According to ωB97M-V without VV10//ωB97X-D3(BJ), gaseous RuS (name: ruthenium monosulfide) (remark: not checked against measurements) has a mean electronic polarisability at zero frequency of 9.37 Å^3. At the ωB97M-V without VV10//ωB97X-D3(BJ) level, gaseous P(O)H2 (name: dihydridooxophosphorus) (remark: not checked against measurements) shows a mean electronic polarisability at zero frequency of 4.59 Å^3. According to ωB97M-V without VV10//ωB97X-D3(BJ), gaseous CH2NH2 (name: aminomethyl radical) (remark: not checked against measurements) has a mean electronic polarisability at zero frequency of 4.04 Å^3. At the ωB97M-V without VV10//ωB97X-D3(BJ) level, gaseous HfCp2(OH) (name: bis(cyclopentadienyl)(hydroxo)hafnium) (remark: not checked against measurements) shows a mean electronic polarisability at zero frequency of 21.5 Å^3. At the ωB97M-V without VV10//ωB97X-D3(BJ) level, gaseous GeMe(NMe2) (name: (dimethylamido)(methyl)germanium) (remark: not checked against measurements) shows a mean electronic polarisability at zero frequency of 12.7 Å^3. At the ωB97M-V without VV10//ωB97X-D3(BJ) level, gaseous RuH(PF3)3 (name: hydridotris(trifluorophosphine)ruthenium) (remark: not checked against measurements) shows a mean electronic polarisability at zero frequency of 16.1 Å^3. At the ωB97M-V without VV10//ωB97X-D3(BJ) level, gaseous VF3 (name: vanadium trifluoride) (remark: not checked against measurements) shows a mean electronic polarisability at zero frequency of 4.53 Å^3.